When germanium(IV) oxide (GeO2) (Fd-3m, #227) is calculated with r2SCAN, the density ρ is 5.31 g cm⁻³, the decomposition energy (negative if stable) is 193 meV per atom and the atomisation energy per atom is 4.81 eV atom⁻¹. Measurements on GeO2 (tetragonal, P42/mnm) find a cohesive energy of 4.9919 eV per atom (0 K). Measurements on GeO2 (α) find a density of 6.239 g/cm³.
When K10MgSc8GeS20 (P2/m, #10) is calculated with r²SCANh, the computed band gap is 1.47 eV.
We ran r2SCAN on ZrTiVMn3 (R3m, #160) and found that its bulk modulus K is 73 GPa.
We ran r2SCAN on B2O2S (I41, #80) and found that its ΔEf is -1.78 eV atom⁻¹.